Crystal, Symmetry, System, Method, Remark, Result, experiment
MoSe2, P21/m, "sheet, 1 layer", r²SCAN+D3(BJ), -, E_vac − EF 5.33 eV, "MoSe2 (phase not stated): work function = 4.3 eV (exfoliated monolayer on graphene/SiC, in ambient air, n-type, Kelvin probe microscopy)"
GaSb, No. 36, "ε_biaxial = -1%, strain plane (10-10)", SCAN, -, calculated gap between the highest occupied and lowest unoccupied levels 0.076 eV, -
In2S3(0001) slab, No. 167, thickness t = 8.9 Å, HSE06@PBE, -, electron affinity 4.83 eV, -
NbZrS3Te, No. 156, "scandium dopant on a zirconium site, 1/4 substitution", PBE+D3(BJ), -, energy of substitution -0.32 eV, -
BaSr3F8, Pm-3m, -, PBE, doubtful: it includes the strain energy of another functional's geometry, mixing enthalpy with respect to Fm-3m BaF2 and Fm-3m SrF2 13.57 meV per atom, -
VMoSeTe3, No. 156, "bromine dopant on a tellurium site (site 1 of 3), 1/12 substitution", rev-vdW-DF2, -, spin polarisation in the vicinity of the Fermi level -17.83 %; total magnetic moment per cell 2.451 Bohr magnetons; largest local magnetic moment (spin contribution) 0.604 Bohr magnetons, -
Cd3ZnTe2Se2, No. 35, -, PBEsol, -, conduction-band effective mass 0.06 m_e, -
Al6Co5Ru, No. 123, "neutral aluminum-on-cobalt antisite defect (site 2 of 3), 24-atom simulation cell, with respect to the elemental phases", PBEsol, doubtful: it includes the strain energy of another functional's geometry, ΔEf 1.20 eV, -
Fe2MoB4(001) slab, No. 71, thickness t = 18.9 Å, PBE, -, surface energy γ 2.34 J/m^2, -
LiNbO3-type TaLiO3, -, -, PBE, -, calculated minimum direct energy gap 3.888 eV, smallest direct gap = 4.9 eV (298 K)
PbMgO2, No. 99, -, r²SCAN+D3(BJ), -, calculated largest spacing between adjacent energy levels near the Fermi level 1.894 eV; calculated gap between the highest occupied and lowest unoccupied levels 1.894 eV, -
GaInSSe, No. 160, "two-dimensional (2D) nanosheet, 2 ML", PBE0@PBE, -, calculated band gap Eg 2.57 eV, -
Zn4Cd4S6TeSe, No. 42, -, Stillinger-Weber (force field), -, K0 69 GPa, -
kesterite SnZnCu2Se4, -, "indium dopant on a tin site, 1/4 substitution", PBEsol, -, a 5.646 Å; c lattice constant 11.38 Å; average nearest-neighbor distance at the 4-coordinate dopant site 2.592 Å; ΔV_atom/V_atom -0.299 %, -
chalcopyrite MgSiN2(110) slab, -, thickness t = 11.4 Å, PBE, doubtful: it includes the strain energy of another functional's geometry, surface energy γ 2.04 J/m^2, -
Zn3Be3Se3TeS2, No. 157, -, PBEsol, -, theoretical density 4.653 g cm⁻³; average nearest-neighbor distance ⟨dNN⟩ 2.240 Å; a 6.556 Å; c lattice constant 6.250 Å; mean interatomic distance between tellurium and its 4 nearest neighbouring atoms 2.516 Å; mean interatomic distance between sulfur and its 4 nearest neighbouring atoms 2.246 Å, -